[SCAN+rVV10] ordered Si1.5Ge0.5C (space group Cmc21), uniaxially strained by +1% along [100]: hole mass (harmonic mean over directions) = 0.657 m_e
[r2SCAN] Cs2PbCl5Br (space group I4mm): electron effective mass = 0.48 m_e